TaVMn<sub>2</sub>Ir<sub>2</sub>Al<sub>2</sub> (P-4m2) by r2SCAN => density of states within about 0.4 eV of the Fermi level 0.161 states/eV per atom
spinel Mg<sub>2</sub>VO<sub>4</sub>, Ni-on-vanadium substitution (Ni<sub>V</sub>), on 1 of 4 sublattice sites by PBEsol => density of states within about 0.4 eV of the Fermi level 0.399 states/eV per atom, spin polarisation near the Fermi level 18.29 %, net spin moment of the cell 3.687 μB, largest spin moment on one atom 1.661 μB
Y<sub>2</sub>IrAuC (P4/mmm), Ni-on-Au substitution (NiAu), doped with 12.5% nickel by PBEsol => density of states within about 0.4 eV of the Fermi level 0.392 states/eV per atom
Co<sub>3</sub>AsO<sub>8</sub> (R-3m), neutral As vacancy (VAs), 48-site supercell by N12 => density of states within about 0.4 eV of the Fermi level 0.635 states/eV per atom, spin polarisation near the Fermi level -53.01 %, net spin moment of the cell 13 μB, largest spin moment on one atom 0.619 μB
Ti<sub>3</sub>V<sub>2</sub>C<sub>5</sub> (C2/m) by r2SCAN+SOC => density of states within about 0.4 eV of the Fermi level 0.332 states/eV per atom
IrCuIn<sub>4</sub> (P4/mmm), neutral In on the Cu site (InCu), 24-site supercell by PBEsol => density of states within about 0.4 eV of the Fermi level 0.417 states/eV per atom
Ti<sub>3</sub>AlO (Cmcm), neutral Al on the Ti site (AlTi) (15-fold site), 30-site supercell by HSE06 => density of states within about 0.4 eV of the Fermi level 0.412 states/eV per atom
Y<sub>8</sub>ZnAl<sub>2</sub> (P-1), La-on-Y substitution (LaY) (next to 2 Al, 10 Y and 1 Zn), on 1 of 24 sublattice sites by r2SCAN+SOC => density of states within about 0.4 eV of the Fermi level 0.962 states/eV per atom